DD-PBE0 predicts that a +2 charged peroxide defect (self-trapped holes) in amorphous InGaZnO4 (on atoms within a few Å of an O site at the top of the valence band, originally bonded to Zn at 1.91 Å, In at 2.04 Å, In at 2.10 Å) (remark: a learned potential made the glass; not checked against measurements, and a related check on crystals missed; a single hole may be bound too weakly; one site in one model) has an effective correlation energy U_eff of -0.60 eV. PBEsol on HSE06 geometries gives a complex of a gallium vacancy defect and a silicon-for-gallium substitution in alpha-gallium nitride (charge 0, spin 1, about C1 symmetry, nucleus: Ga with 4 N at 1.92 to 1.95 Å, 1.92 Å from the atom with the most spin) (remark: the ground state is unsure) a ⁶⁹Ga quadrupole coupling constant of 10.9 MHz and a spin density integrated over the atom's Voronoi cell of -0.003 electrons. PBEsol ΔSCF on HSE06 geometries gives an N atom (bonded to 4 Si at 1.72 to 1.92 Å; 3.6 Å into the amorphous Si3N4 from the interface at the N face (000-1) of GaN) in a stack of Si3N4 on the polar planes of GaN (remark: atoms' shifts narrowly missed their lab check; one small model of the interface; includes this model's interface dipole) a ΔEB(N 1s) referenced to the average line position inside the GaN of 0.34 eV, a ΔEB(N 1s, initial state) relative to the GaN interior mean of -0.65 eV and a final-state term of ΔEB(N 1s) relative to the mean line in the GaN interior of 0.99 eV. HSE06+rVV10 on r2SCAN+rVV10 geometries predicts that single Ga atom on freestanding 1T-SnS2 monolayer with two S vacancies at nearest sites on opposite faces (remark: the same calculation in r2SCAN+rVV10 missed its lab check; may not be converged) has a transition-state energy for penetration relative to the free atom of -1.67 eV and an energy of the penetration transition state referenced to the adatom on the pristine sheet of 0.53 eV. transition-state theory on rev-vdW-DF2//r2SCAN+rVV10 predicts that (diethylamino)trimethylsilane adsorbed on bare Cu(111) slab (0.88 nm² cell, gas at 10 Pa) (remark: this method missed its lab check on desorption) has a log10 of the equilibrium fractional coverage by the intact molecule at 250 °C, ignoring reactions of -7.3. HSE06 ΔSCF on r2SCAN+rVV10 geometries predicts that an F atom (bonded to B, and to Hf of the surface) of intact adsorbed BF3 on OH-terminated amorphous HfO2 (6.7 OH nm⁻²) (coverage 0.84 per nm²) (remark: not checked against measurements; one small patch, and a learned potential made the glass; a bond of the surface opens) has a F 1s binding energy minus that of F bonded to B in gaseous BF3 of -4.14 eV. PBE0-D3(BJ) on r2SCAN+rVV10 geometries gives the reaction Si-N + H2O → Si-OH + H-N of one molecule with one Si-N bond in amorphous SiOCN with 11% H (modelled as Si40O40N18C10H14) (at one 1.68 Å bond picked for a low transition state, with the attacked Si bonded to 3 O and 1 N, and the leaving N to 1 H and 2 Si at angles of 118° and 125° to the bond) (remark: not checked against measurements; the glass is a bond-switching model) an E(pre-reaction complex) − E(empty glass) − E(free molecule) of -0.62 eV. ωB97M-V//ωB97X-D3(BJ) predicts that gaseous ZrCpCl (name: chloro(cyclopentadienyl)zirconium) has a contribution of zirconium 4d atomic orbitals to the molecular orbital that loses an electron on vertical ionization of 53 %, a contribution of zirconium 5s atomic orbitals to the molecular orbital that loses an electron on vertical ionization of 42 % and a hole-orbital RMS radius (vertical ionisation) of 1.8 Å. rev-vdW-DF2//r2SCAN+rVV10 predicts that F2 on am-Al2O3 with a surface OH concentration of 7.2×10¹⁴ cm⁻² (coverage 0.90 per nm², reacted: split into 2 × F (on Al), 1 F-F bond opened) (remark: not checked against measurements; one small patch, and a learned potential made the glass; the surface is metastable, as it has a lower form; other products may be lower) has an energy of reactive adsorption from the gas phase, negative for exothermic adsorption of -3.91 eV. CCSD(T)//ωB97X-D3(BJ) predicts that the gas-phase dissociation GeF2Cl2 → GeFCl2 + F (remark: not checked against measurements) has a bond dissociation energy at 0 K of 5.30 eV. PBEsol + dilute-defect thermodynamics predicts that a nickel antisite on the aluminum site in Ni2Al3 (P-3m1) (the 2d Al site) (remark: not checked against measurements) has an effective energy of formation of the defect at low temperature, stoichiometric crystal of 2.46 eV. scalar-relativistic ωB97M-V gives an isolated pair of neutral Ni and As atoms (lowest electronic state found, relative to the separate atoms) (remark: not checked against measurements) an E_int at R = 1.2 Å of 34.91 eV, an E_int at R = 1.3 Å of 20.92 eV, an E_int at R = 1.4 Å of 12.16 eV, an E_int at R = 1.5 Å of 6.528 eV, an E_int at R = 1.6 Å of 3.028 eV and an E_int at R = 1.8 Å of -0.348 eV. DD-PBE0 on HSE06 geometries gives a complex of the carbon interstitial and sulfur on a lattice site in diamond cubic silicon (Fd-3m) (charge +1, spin 1/2, about Cs symmetry, nucleus: S with 1 C at 1.74 Å and 2 Si at 2.26 Å, part of the defect, 1.74 Å from the atom with the most spin) (remark: the isotropic part lacks core polarization) a ³³S Fermi contact hyperfine coupling of -4.01 MHz and a b(³³S) [A∥ = a + 2b] of -0.50 MHz. r2SCAN+rVV10 on rescaled r2SCAN geometries gives one fluorine atom captured by a single vacancy in tungsten (W) (Pm-3n) (the lowest of the inequivalent W sites, F next to 3 W) (remark: not checked against measurements) a binding energy of interstitial fluorine to the vacancy excluding ZPE (positive for attraction) of 3.41 eV and a vacancy trap binding energy for the fluorine interstitial (attraction positive, r2SCAN ZPVE included) of 3.42 eV. DD-PBE0 predicts that interstitial O in amorphous Ga-Zn-O with an Ga/Zn atomic ratio of 1/5 (at a site where it rests at charge 0 as a peroxide ion, with O bonded to Zn at 1.93 Å, Zn at 2.08 Å, and O bonded to Zn at 1.94 Å, Zn at 1.98 Å) (remark: a learned potential made the glass; not checked against measurements, and a related check on crystals missed; a single hole may be bound too weakly; one site in one model; a lower form of another sort isn't counted) has an acceptor level (0/-1) below Ec of 0.93 eV and an acceptor level (0/-1) above Ev of 2.65 eV. ωB97M-V//r2SCAN+rVV10 predicts that the etch reaction ZnCl2(s) + CH4(g) → ZnCl(CH3)(g) + HCl(g) of bulk ZnCl2 (Pna21) (remark: only r2SCAN+rVV10 has a lab check's verdict) has a net reaction energy per atom removed of 2.92 eV. r2SCAN+rVV10 predicts that an S atom (in C4H4S; bonded to C, and to 2 Mo of the surface) of reacted thiophene (rearranged) on Mo(110) (clean surface) (coverage 0.89 per nm²) (remark: other products may be lower) has a d(S–C) of 1.79 Å, a shortest S–Mo bond length to the surface of 2.39 Å, a longest S–Mo(surf) bond length of 2.45 Å and a height along the surface normal, measured from the adsorbate-free slab's topmost heavy atom of 2.0 Å. DD-r2SCAN gives Ru on Zr's site in monoclinic ZrO2 (P21/c) (net spin 1 μB at charge -3 and 0 μB at charge -4, in a metastable form at charge -4) (remark: one charge is never the lowest (negative U); it has rearranged away from the named sites; the host also self-traps holes; such values missed their lab check) a vertical PL energy, valence band hole captured by the defect at q = -4 of 4.59 eV. DFT (LDA) gives polar orthorhombic Hf0.5Zr0.5O2 whose cation sites are 6.25% Al and 6.25% Ga, with 3.12% of the O sites vacant to compensate (stress-free, one quasi-random Hf14Zr14Al2Ga2O62 cell, single domain, axis 1 the long one and 3 along the polarization as counted from fluorite) (remark: not checked against measurements) a piezoelectric coefficient d33 of -3.6 pm/V, a piezoelectric coefficient d31 of 0.0 pm/V, a piezoelectric coefficient d32 of -2.5 pm/V, a piezoelectric coefficient d15 of -2.3 pm/V, a piezoelectric coefficient d24 of 15.5 pm/V and a d33,f with in-plane substrate clamping, along c of -4.58 pm/V. r2SCAN-D4/SMD//B3LYP-D4 gives the aqueous cleavage of the Si-N bond of Si(NH2)3-NHSi(NH2)3 (a cluster model of silicon nitride) by water (helped by H3PO4) (3 further explicit waters, etchant at 1 mol/L, associative path) (remark: this method missed its lab check; the change with temperature is unreliable; probably overstates the barrier, as another protonated group would leave first; ωB97M-V's Si-N barriers are far below those from measured etch rates) a log10(k_Eyring/s⁻¹) per bond at 80 °C with 1 mol/L etchant of 6.9 and a log10(k_Eyring/s⁻¹) per bond at 160 °C with 1 mol/L etchant of 8.1. r2SCAN on r2SCAN+rVV10 geometries gives a C atom (in a molecule with no bond to the surface; bonded to 3 H and C; one of 3 alike) of intact adsorbed NEt3 on SiO2(101) (α-cristobalite, single SiOH: 4.9 nm⁻²) (coverage 0.61 per nm²) a ground-state partial charge on C from Bader analysis of 0.00 e, a net Bader charge of the core-ionized carbon atom, core-hole charge included of -1.09 e, a number of electrons gained by the adsorbate on core-hole formation from Bader analysis, which overestimates the charge transfer of 0.05 and a spread of initial-state C 1s binding-energy shifts over like sites (maximum minus minimum) of 0.39 eV. RPBE gives the Σ83 (119)[1-10] symmetric tilt grain boundary in rock-salt ZrN (remark: not checked against measurements; the cut leaves faces that lie above the crystal's plain ones) a separation energy of 1.08 J/m^2. RPBE//rev-vdW-DF2 predicts that the reaction NH2NH* → NHNH* + H* on Ir(111) has a transition-state energy relative to the adsorbed reactant of 1.09 eV. r2SCAN+rVV10 predicts that a short-circuited TiN(111)/Al0.67Sc0.33N(0001)/TiN(111) capacitor with a wurtzite film and Ti-terminated electrodes (8 cation planes thick, ordered alloy with zigzag chains of the rarer cation, rock-salt TiN strained to fit the film, abrupt single-domain model, with 1/3 N removed for each outermost cation at its top interface, at the top electrode) (remark: this method missed its lab check; the electrode is strained by up to 5.6%; includes any change in the interface's bonding) has a change in electron Schottky barrier height on polarization reversal (P away from minus toward the electrode) of -0.17 eV, an electron barrier for polarization away from the electrode minus that for polarization toward it, with the difference scaled to a thick film of -0.16 eV and an effective screening length of the electrodes of -0.007 Å.